Compound & Symmetry & Theory & Remark & Formation enthalpy [eV/atom] \\
\hline
ScSb3SeTe5 & R3m & optB88-vdW & doubtful: it includes the strain energy of another functional's geometry & -0.44 \\
Pt2CuGa & Pmmm & TM & - & -0.48 \\